Calculated properties

compound, space group, functional, formation energy [eV/atom]
triclinic Cs6Pb5GaBr18, "P-1, #2", r2SCAN+rVV10, -1.4
Sc3V2Si3, P63/mcm, r2SCAN, -0.7